First-principles data

Within PET-OMat-S (machine-learned potential), Al₆BSb₇ (No. 160) is found to have a V/N of 28.6 Å3/atom.
YSc₂InN₄ (No. 123) (+2% (001) biaxial strain) was studied in SOGGA, where its V/N equals 12.7 Å3/atom.